Computed values

Q: What does DFT (PBE) give for TiNbRuAl (F-43m) (at 7.5 GPa)?
A: The electronic density of states near the Fermi level (within about 0.2 eV) is 1.257 states/eV per atom and the average v<sub>F</sub> is 2.548 10⁵ m/s.

Task: estimate the DFT (PBEsol) result for Ta2CoNiSi2 (R3m) (+3.38% shear strain between [11-20] and [1-100]).
Answer: electronic density of states near the Fermi level (within about 0.2 eV) 0.509 states/eV per atom, elastic strain energy 5.269 meV atom⁻¹ and shear stress 3.432 GPa

Task: estimate the DFT-LDA result for TiSn2Se6 (R-3) (-1% biaxial strain in the (0001) plane).
Answer: electronic density of states near the Fermi level (within about 0.2 eV) 0.475 states/eV per atom, elastic strain energy 1.444 meV atom⁻¹ and mean in-plane normal stress in the tension-positive convention -0.989 GPa

Q: What does rSCAN give for Si<sub>2</sub>Mo<sub>2</sub>CN (Cmmm, No. 65)?
A: The electronic density of states near the Fermi level (within about 0.2 eV) is 0.521 states/eV per atom.

Task: estimate the PW91 result for Hg<sub>2</sub>MgN<sub>2</sub> (P-3m1, No. 164).
Answer: electronic density of states near the Fermi level (within about 0.2 eV) 0.355 states/eV per atom and c<sub>11</sub> 136.5 GPa

Q: What does r2SCAN meta-GGA give for GaAlNP (Pmm2) (remark: doubtful)?
A: The electronic density of states near the Fermi level (within about 0.2 eV) is 0.017 states/eV per atom.

Q: What does r2SCAN meta-GGA give for Sn<sub>2</sub>Ni<sub>2</sub>CuAg<sub>3</sub> (P-4m2, No. 115) (-0.8% biaxial strain in the (001) plane)?
A: The electronic density of states near the Fermi level (within about 0.2 eV) is 0.408 states/eV per atom.

Q: What does WC give for CuInSn (I4mm) (at 1 GPa) (remark: doubtful)?
A: The electronic density of states near the Fermi level (within about 0.2 eV) is 0.490 states/eV per atom and the average v<sub>F</sub> is 9.360 10⁵ m/s.